First-principles data

| Crystal | Symmetry | Method | Result |
|---|---|---|---|
| RhInBi | #216 | r2SCAN | nearest-neighbour Rh–Bi distance 2.81 angstrom; nearest-neighbour Rh–In distance 2.81 angstrom |
| La3TaPd12 | #123 | r2SCAN | rigidity modulus 57.2 GPa; elastic modulus 150 GPa; transverse contraction ratio 0.31; ρ_calc 11 g/cm³; inverse volume compressibility 135 GPa; universal anisotropy index A^U 0.03 |
| copper thiochromite | #227 | r2SCAN | Cu 3d partial density of states at the Fermi level per eV per Cu atom 0.33; Cr 3d partial density of states at the Fermi level per eV per Cr atom 0.21; S 3p partial density of states at the Fermi level per eV per S atom 0.29 |
| HfTi2C | Cmmm | r2SCAN | EFG tensor eigenvalue V_zz for Hf -26.0 ×10²¹ V/m²; quadrupole asymmetry parameter for hafnium 0.27; magnitude of e²qQ/h at the Hf site 2117 MHz; highest-frequency Hf NQR line 450 MHz; EFG tensor eigenvalue V_zz for Ti 6.93 ×10²¹ V/m²; quadrupole asymmetry parameter for titanium 0.29 |
| SrLa2ZrO6 | R3 | r2SCAN | rigidity modulus 48.3 GPa; elastic modulus 126 GPa; transverse contraction ratio 0.31; ρ_calc 5.73 g/cm³; inverse volume compressibility 101 GPa; universal anisotropy index A^U 0.52 |
| Ca2Ag6In | #164 | r2SCAN | imaginary part of the interband dielectric function at 0.5 eV 101; imaginary part of the interband dielectric function at 0.75 eV 74; imaginary part of the interband dielectric function at 1 eV 50; imaginary part of the interband dielectric function at 1.25 eV 28; imaginary part of the interband dielectric function at 1.5 eV 19; imaginary part of the interband dielectric function at 2 eV 10 |
| KIn2F8 | #12 | HSE06 | calculated E_g 3.2 eV |
| Sc4Pd5Au | #12 | r2SCAN | electronic density of states at the Fermi level N(E_F) 0.61 per eV per atom |
| Fe2O(BO3) | #7 | r2SCAN+U | average atomic basin volume of iron from Bader analysis 8.6 Å3; average atomic basin volume of boron from Bader analysis 1.6 Å3; average atomic basin volume of oxygen from Bader analysis 12.7 Å3 |
| erbium monosilicide | #63 | r2SCAN | bulk modulus B_0 99 GPa |
| Mg2Pt9Sb | #123 | r2SCAN | imaginary part of the interband dielectric function at 3 eV 17; imaginary part of the interband dielectric function at 5 eV 6.6 |
| CaCoF5 | #8 | HSE06 | calculated smallest valence-to-conduction band separation at the same k-point 4.34 eV |
| YMgAlSe4 | #74 | r2SCAN+rVV10 | rigidity modulus 29.4 GPa; elastic modulus 77.0 GPa; transverse contraction ratio 0.31; ρ_calc 4.40 g/cm³; inverse volume compressibility 66.8 GPa; universal anisotropy index A^U 0.29 |
| Ba4GeP4 | #137 | r2SCAN+rVV10 | E(VB) − E(VB−1) 0.00 eV |
| Zr10Ga3Sb3 | #189 | r2SCAN | C11 215 GPa; C12 99.3 GPa; C13 51.1 GPa; C33 217 GPa; C44 59.1 GPa |
| La3MnIn3Ge2 | #189 | r2SCAN | largest magnetic moment from the spin density integrated over an atomic sphere 3.93 μ_B |